Computed values

At the r2SCAN level, Mg at the coincidence interface of Ir(111) with Si-terminated 3C-SiC(111) (substituting on the most open Ir site, one solute atom per 0.77 nm², matched at 4:3 surface cells, rotated by 30°, SiC strained by 1.9% and 1.9%) (remark: not checked against measurements; an idealized interface, with no sites tried inside the SiC) shows a segregation energy from a substitutional site in bulk Ir (negative if bound) of -0.62 eV. At the r2SCAN level, sulfur at the coincidence-lattice interface of iridium (111) with the tantalum-terminated (0001) face of WC-type TaN (1.02 nm² of interface per solute atom, surface cell ratio 16:13, relative rotation 13.9°, residual TaN strain 2.7% / 2.7%) (remark: not checked against measurements; an idealized interface, with no sites tried inside the TaN) shows a segregation energy from a substitutional site in bulk Ir (negative if bound) (most stable site) of -1.31 eV. According to r2SCAN, Zn at the coincidence interface of Ir(111) with Ti-terminated TiN(111) (one solute atom per 1.02 nm², matched at 16:13 surface cells, rotated by 13.9°, TiN strained by 0.8% and 0.8%) (remark: not checked against measurements; an idealized interface, with no sites tried inside the TiN) has a segregation energy from a substitutional site in bulk Ir (negative if bound) (most stable site) of -0.20 eV.